| Crystal | Space group | Case | Theory | Remark | Electronic DOS in a window of about ±0.2 eV centered on the Fermi energy [states/eV per atom] |
|---|---|---|---|---|---|
| Sc3Pd7 | C2/m | (100) surface, 7.0 Å film | DFT-HSE06 | doubtful | 0.411 |